First-principles data

r2SCAN+rVV10 gives CdPSe3 on GeSe an areal binding energy of 16.8 meV/Å^2, an interlayer spacing of 3.38 Å and an interface dipole potential step of -0.0502 eV. HSE06+SOC gives Zn0.4375Mg0.5625S0.6875Te0.3125/Hg0.125Zn0.875S0.25Se0.75 on ZnSe(001) a conduction band offset (Hg₀.₁₂₅Zn₀.₈₇₅S₀.₂₅Se₀.₇₅ relative to Zn₀.₄₃₇₅Mg₀.₅₆₂₅S₀.₆₈₇₅Te₀.₃₁₂₅) of -0.634 eV, a valence band offset (Zn₀.₄₃₇₅Mg₀.₅₆₂₅S₀.₆₈₇₅Te₀.₃₁₂₅ relative to Hg₀.₁₂₅Zn₀.₈₇₅S₀.₂₅Se₀.₇₅) of 0.240 eV, a computed Eg(Zn₀.₄₃₇₅Mg₀.₅₆₂₅S₀.₆₈₇₅Te₀.₃₁₂₅) of 2.40 eV and a computed Eg(Hg₀.₁₂₅Zn₀.₈₇₅S₀.₂₅Se₀.₇₅) of 2.01 eV. r2SCAN+rVV10 with HSE06 band edges predicts that sodium chloride (110) (Fm3̄m) covered by gallium arsenide (110) (F4̄3m), lattice match 3 has a valence band offset (GaAs relative to NaCl) of 4.06 eV and a conduction band offset (GaAs relative to NaCl) of -1.31 eV. r2SCAN+rVV10 predicts that two-layer NaSnPO₃F(OH) (remark: this method failed a lab check: normal stiffness) has a normal stiffness of 84.2 GPa/nm.